Formula  Symmetry  Functional  Remark  Mixing enthalpy with respect to Pnma ZnGeO3 and Pnma ZnSiO3 [meV per atom]
Zn4Si3GeO12  P-1  Hartree-Fock  doubtful: it includes the strain energy of another functional's geometry  4.950